## (01-12) InF3, reaction In* + F* + SiH4(g) → InH* + SiH3F(g) at a top In atom (originally bonded to 6 F), 1.17 nm² cell
ωB97M-V//r2SCAN+rVV10 results
remark: not checked against measurements; a state may be metastable
energy change on ligand uptake: 0.16 eV

## Al3Ni2 (P-3m1), ruthenium interstitial defect (Ru(i))
PBEsol + defect scattering theory results
remark: not checked against measurements
Δρ_0,avg/c in the dilute limit: 12.9 μΩ cm per at.%

## gas-phase protolysis CoCp(CO)2 + CH3OH → Co(CH3O)(CO)2 + CpH
ωB97X-D3(BJ) results
distance between the Co and C atoms of the reacting bond in the first reactant: 2.06 Å
Mayer's bond order for the reacting cobalt-carbon bond in the first-listed reactant: 2.08
Hirshfeld charge q_Co in reactant 1: 0.00 e
bond distance d(H–O) (reactant 2, reacting bond): 0.96 Å
Mayer bond order of the reacting H-O bond in the second reactant: 0.98

## bond scission of adsorbed CH2CN(CH2)CH2 that gives CH2CNCH2* and CH2* on the Si-terminated (111) surface of NiSi2
rev-vdW-DF2 results
remark: this method missed its lab check
activation barrier relative to the adsorbed reactant: 1.65 eV

## AlN in the amorphous state, reaction Al-N + H2 → Al-H + H-N of one molecule with one Al-N bond, at one 1.9 Å bond picked as typical, with the attacked Al bonded to 4 N, and the leaving N to 4 Al at angles of 112°, 116° and 121° to the bond
transition-state theory on r2SCAN+rVV10 results
remark: not checked against measurements; a learned potential made the glass; the attacked bond doesn't fully break; no tunnelling or back reaction
base-10 logarithm of the ZPE-inclusive rate prefactor in s⁻¹ at 25 °C: 13.8
base-10 logarithm of the ZPE-inclusive rate prefactor in s⁻¹ at 400 °C: 13.3
base-10 logarithm of the ZPE-inclusive rate prefactor in s⁻¹ at 900 °C: 13.1

## the gas-phase dissociative ionization e⁻ + GaBr2I → GaBrI⁺ + Br + 2 e⁻
ωB97M-V//ωB97X-D3(BJ) results
remark: not checked against measurements
thermochemical threshold E_th(0 K): 10.96 eV

## loss of the cyclo-CCHCHCHCH ligand from Ru(cyclo-CCHCHCHCH)(C2H5)(CO)2* to the Ru(0001) surface, leaving Ru(C2H5)(CO)2*
optB88-vdW//rev-vdW-DF2 results
remark: the same calculation in rev-vdW-DF2 missed its lab check; a ligand is bound by another atom than usual
activation barrier relative to the adsorbed reactant: 1.17 eV

## gaseous Ti(NH2)(NMe2)2⁻, triplet, anion of: amidobis(dimethylamido)titanium
ωB97X-D3(BJ) results
remark: a ground state's spin is unsure; the ion is at best metastable
minimum Hirshfeld spin population on a single dimethylamido ligand: 0.06
maximum Hirshfeld spin population on a single dimethylamido ligand: 0.11

## gas-phase reaction Ta((CH3)3CN)(N(CH3)2)3 → Ta((CH3)3CN)(N(CH3)2)2 + N(CH3)2
a collision-limit estimate on PBE0-D3(BJ) with Lindemann falloff results
remark: not checked against measurements
upper-limit log10 k (k in s⁻¹) at 300 °C with 100 Pa of N2 as bath gas: -12.7

## reaction 38/3 CuAl2(s) + Cu(P(CH3)3)Cp(g) → 8/3 Al4C3(s) + 41/3 CuAl(s) + AlP(s) + 7 H2(g)
optB88-vdW//rev-vdW-DF2 results
remark: this method missed its lab check, putting depositions too far uphill
electronic energy of reaction: -6.18 eV
thermodynamic driving force as ΔG of reaction at 200 °C, each gas at 1 bar: -9.93 eV
thermodynamic driving force as ΔG of reaction at 300 °C, each gas at 1 bar: -10.39 eV
thermodynamic driving force as ΔG of reaction at 400 °C, each gas at 1 bar: -10.86 eV

## Si nitride Si-N bond cleavage by OH⁻ (Si(NH2)2(OH)-NHSiH3 cluster, aqueous phase), 3 further explicit waters, etchant at 1 mol/L, associative path
r2SCAN-D4/SMD//B3LYP-D4 results
remark: this method missed its lab check; in ωB97M-V/SMD it lies below a neighboring minimum, so is no barrier from that side
ΔG‡ for Si-N bond cleavage via TS3 measured from the separated reactants at 25 °C: 50.0 kJ mol⁻¹

## Ru in place of one Cu atom 1.0 Å below the Al-terminated θ-CuAl2(001) surface
RPBE on rescaled rev-vdW-DF2 geometries results
remark: the same calculation in rev-vdW-DF2 missed its lab check on pure metals
substitution energy of Ru for Cu relative to bulk Ru and bulk Cu: -1.16 eV
energy change on moving the impurity to this site from an equivalent site 3.5 Å below the surface: -0.12 eV

## aqueous [Mg(OH)(H2O)5]⁺, octahedral, singlet
B3LYP-D4/C-PCM with no outer waters results
magnesium–hydroxide bond length: 1.960 Å
min. Mg–water bond length: 2.124 Å
largest Mg–O_w bond distance: 2.129 Å

## OH-terminated amorphous SiO2 (4.1 OH nm⁻²), tricarbonyl(cycloheptatriene)molybdenum adsorbed on a full inhibitor layer of butylphosphonic acid (bound by BuPO3H2 + OH* → PC4H10O3* + H2O; 3.4 per nm²), 1.45 nm² cell
r2SCAN+rVV10 results
remark: one patch of a glass that a learned potential made; the slab has a lower form
d(H_mol···O_inh), shortest: 2.38 Å
z(Mo, precursor) − z(top heavy atom, undisturbed layer): 0.4 Å
q_Bader of the adsorbed molecule: -0.01 e

## beta-Si3N4, antimony incorporated on the nitrogen sublattice (Sb(N)), on the N site with 3 Si neighbours at a mean 1.74 Å, net spin 1 μB at charge +1 and 0 μB at charge 0
DFT-HSE06 results
remark: it has rearranged away from the named sites; one charge is never the lowest (negative U)
(0/1+) donor level above the valence band: 1.80 eV
(0/1+) donor level below the conduction band: 3.96 eV

## clean Si(001)-(2×1) surface, ε_xx = ε_yy = +3.0%, reaction SiH3CH3(g) → SiH2CH3* + H* (dissociative adsorption) at the two atoms of one dimer (bare Si and bare Si), 2.51 nm² cell
transition-state theory on HSE06-D3(BJ)//r2SCAN+rVV10 results
remark: r2SCAN+rVV10 missed its lab check on barriers
log10 k_ads→TS (k in s⁻¹) at 800 °C: 11.1
log10 k_ads→TS (k in s⁻¹) at 1000 °C: 11.3

## reaction Nb(CH3)3Cl2(g) + 6 SiH2I2(g) → NbSi2(s) + 3 SiI4(g) + SiCl2(g) + 9/2 H2(g) + 3 CH4(g)
optB88-vdW//rev-vdW-DF2 results
remark: this method missed its lab check, putting depositions too far uphill
electronic energy of reaction: -2.89 eV
thermodynamic driving force as ΔG of reaction at 200 °C, each gas at 1 bar: -4.60 eV
thermodynamic driving force as ΔG of reaction at 300 °C, each gas at 1 bar: -4.95 eV
thermodynamic driving force as ΔG of reaction at 400 °C, each gas at 1 bar: -5.31 eV

## amorphous multicomponent oxide with In, Ga and Zn cations in a mole ratio of 4:2:3, O atom (neighbours Zn at 2.02 Å (which has 4 O), In at 2.06 Å (6 O), Zn at 2.07 Å (4 O), In at 2.14 Å (5 O)), defect-free, quenched sample 3, rearranged to a lower form, 1 eV broadening, energy scale calibrated to ZnO's measured peak
LAK with a full core hole on r2SCAN geometries results
remark: not checked against measurements; a learned potential made the glass
peak absorption cross section at the oxygen K edge (1st peak out of 4): 0.61 Mb
X-ray absorption cross-section σ at the 2nd of 4 O K-edge peaks: 0.81 Mb
σ_abs at the 3rd of 4 O K-edge peaks: 0.78 Mb
O K-edge XAS peak cross-section (peak 4 of 4): 0.40 Mb

## bare (110) face of molybdenum, (diethylamino)trimethylsilane adsorbed, 1.12 nm² cell
transition-state theory on optB88-vdW//r2SCAN+rVV10 results
remark: not checked against measurements
activation energy of non-dissociative desorption at 250 °C (Arrhenius): 1.01 eV
log10 of the rate constant for non-dissociative desorption in s⁻¹ at 150 °C: 6.9
log10 of the rate constant for non-dissociative desorption in s⁻¹ at 250 °C: 9.3
log10 of the rate constant for non-dissociative desorption in s⁻¹ at 350 °C: 10.8
log10 of the rate constant for non-dissociative desorption in s⁻¹ at 450 °C: 11.9

## symmetric Σ11 (113)/[1-10] tilt boundary in FCC Ag
RPBE results
remark: the same calculation in r2SCAN missed its lab check; sensitive to the k-points
grain boundary energy: 0.145 J/m^2

## PhSH adsorbed on W(110), with half a layer of O in threefold hollows (2×1), coverage 0.88 per nm², intact
r2SCAN+rVV10 results
net charge of the adsorbed species by Bader partitioning: 0.15 e
adsorption-induced work function change: -0.90 eV

## N2 as a molecular interstitial in an amorphous oxide with cation composition In:Zn = 1:3, mean over sites beside voids, Fermi level at the conduction band minimum, against N2 gas
DFT-HSE06 results
remark: a learned potential made the glass; not checked against measurements; without dispersion
defect formation energy E^f[X^q] for q = 0: 1.97 eV

## (311) twin boundary in MoSi2 with the C11b structure
DFT-PBEsol results
remark: not checked against measurements
grain boundary energy: 2.260 J/m^2

## one Cu adatom on Cu(100) with substitutional Mo at x = 0.25 in the first atomic layer
transition-state theory on r2SCAN+rVV10 with PBEsol's prefactor results
remark: not checked against measurements; the added element's arrangement is assumed; the prefactor is assumed, and may be tenfold off
adatom-surface atom exchange rate per path at 25 °C: 0.0074 s⁻¹
adatom-surface atom exchange rate per path at 100 °C: 6.7 s⁻¹
adatom-surface atom exchange rate per path at 250 °C: 16000 s⁻¹
adatom-surface atom exchange rate per path at 400 °C: 1.2e+06 s⁻¹

## a free-standing (100) film of 6 cation layers cut from polar orthorhombic (Pca21) ZrO2, polar axis c, with 1 HF taken up on each face per 26 Å² cell
HSE06 on r2SCAN+rVV10 geometries results
remark: not checked against measurements
E_surf (mean of both faces, relative to the crystal and free HF at 0 K): 0.05 J/m^2
E_rel w.r.t. monoclinic P21/c bulk and HF(g) at 0 K: 77.0 meV per cation
bulk energy of the parent phase with respect to monoclinic P21/c bulk: 62.7 meV per cation
mean HF uptake energy per molecule, relative to the adsorbate-free film (negative if downhill): -2.120 eV

## reaction 1/2 [RhCl(PF3)2]2(g) + 1/2 HCOOH(g) → Rh(s) + 2 PF3(g) + 1/2 CO2(g) + HCl(g)
ωB97M-V with measured sublimation enthalpies results
remark: this method missed its lab check
reaction enthalpy at 298 K: 0.53 eV

## gaseous SeH, name: selenium monohydride
r2SCAN-D4//ωB97X-D3(BJ) results
remark: this method's mean absolute error is over its lab check's limit
EA_adiab: 2.12 eV

## ligand-exchange pathway from TiF4 + AlH3 to TiHF3 + AlH2F in the gas phase
PW6B95-D3(BJ)//ωB97X-D3(BJ) results
remark: not checked against measurements
TS enthalpy at 298 K relative to separated reactants (singlet pathway, step 2 of 2): -68.9 kJ mol⁻¹

## gas-phase reaction In(NEt2) → InH + EtN=CHMe
transition-state theory on PBE0-D3(BJ) results
remark: not checked against measurements; the saddle lies below the separated products
log10 of the high-pressure-limit rate constant in s⁻¹ at 200 °C: 0.6
log10 of the high-pressure-limit rate constant in s⁻¹ at 300 °C: 2.9
log10 of the high-pressure-limit rate constant in s⁻¹ at 400 °C: 4.6

## zircon (ZrSiO4), oxygen vacancy defect (Vac(O)), charge 0, atom: O with 1 Si at 1.65 Å and 2 Zr at 2.14 to 2.24 Å, 2.4 Å from the defect
PBEsol ΔSCF on r2SCAN geometries results
remark: such values missed their lab check
O 1s XPS chemical shift relative to the defect-free host: 0.19 eV

## TaSi2 (P6222), Si vacancy
RPBE + defect scattering theory results
remark: not checked against measurements
Δρ_0,avg/c in the dilute limit: 43.6 μΩ cm per at.%

## Si44N62H26 supercell representing amorphous SiN:H with 20 at% H, reaction Si-H + NH3 → Si-NH2 + H2 of one molecule with one Si-H bond, lowest found in a search over such bonds
r2SCAN on r2SCAN+rVV10 geometries results
remark: the same calculation in r2SCAN+rVV10 missed its lab check on reaction energies; the glass is a bond-switching model
reaction energy ΔE (from the isolated molecule and bare glass, byproduct released as gas, negative if favorable): -0.75 eV